We ran r2SCAN on Ca2PdZn (P21/m, monoclinic) and found that its cell volume per atom is 25 Å³ per atom.
When Ir5Pt (P4/mmm, tetragonal) is calculated with r2SCAN, the cell volume per atom is 14 Å³ per atom.